Calculations on magnesium cadmium zinc oxide (Mg3CdZn4O8) (No. 6) (-1% axial strain in the [001] direction) with DFT-PBEsol yield a longest center-to-vertex distance in the Mg coordination polyhedron of 1.999 Å and an average lateral strain of 0.324 %.

Calculations on magnesium cadmium zinc oxide (MgCdZn2O4) (No. 6) (+3.6% axial strain in the [010] direction) with DFT-PBE yield a longest center-to-vertex distance in the Mg coordination polyhedron of 2.038 Å and an average lateral strain of -1.266 %.

Calculations on Mg2SiGeN4 (No. 7) ((010) in-plane biaxial strain of +1.5%) with DFT-PBEsol yield a longest center-to-vertex distance in the Mg coordination polyhedron of 2.138 Å and an out-of-plane strain normal to (010) of -1.071 %.

Calculations on magnesium zinc oxide (MgZnO2) (No. 8) (6 GPa) with DFT-r2SCAN yield a longest center-to-vertex distance in the Mg coordination polyhedron of 1.945 Å and a volumetric change of -3.912 %.

With DFT-PBEsol, we obtain for Mg2GeO2S2 (No. 8) ((001) in-plane biaxial strain of -1.2%) a longest center-to-vertex distance in the Mg coordination polyhedron of 2.561 Å and an out-of-plane strain normal to (001) of 0.440 %.

Calculations on MgCdSSe (Pmm2) (+0.5% uniaxial strain along [010]) with DFT-PBEsol yield a longest center-to-vertex distance in the Mg coordination polyhedron of 2.561 Å and an average lateral strain of -0.186 %.

Calculations on MgCd2SeTe2 (Cm) (+3% uniaxial strain along [010]) with DFT-PBEsol yield a longest center-to-vertex distance in the Mg coordination polyhedron of 2.796 Å and an average lateral strain of -1.077 %.

Calculations on Mg3Cd3Zn2O8 (Pmm2) (+1.5% biaxial strain in the (001) plane) with DFT-r2SCAN yield a longest center-to-vertex distance in the Mg coordination polyhedron of 2.350 Å and an out-of-plane strain normal to (001) of -1.133 %.

Calculations on magnesium zinc oxide (MgZn5O6) (No. 8) (-2.4% axial strain in the [100] direction) with DFT-PBE yield a longest center-to-vertex distance in the Mg coordination polyhedron of 1.993 Å and an average lateral strain of 0.824 %.

Calculations on magnesium zinc oxide (Mg2Zn3O5) (No. 8) ((001) in-plane biaxial strain of -1.5%) with DFT-r2SCAN yield a longest center-to-vertex distance in the Mg coordination polyhedron of 1.961 Å and an out-of-plane strain normal to (001) of 1.953 %.

Calculations on magnesium cadmium fluoride (Mg3CdF8) (No. 65) (+1.5% axial strain in the [100] direction) with DFT-PBEsol yield a longest center-to-vertex distance in the Mg coordination polyhedron of 2.051 Å and an average lateral strain of -0.293 %.

With DFT-PBEsol, we obtain for MgSe2O5 (No. 15) (+2.4% axial strain in the [001] direction) a longest center-to-vertex distance in the Mg coordination polyhedron of 2.119 Å and an average lateral strain of -0.460 %.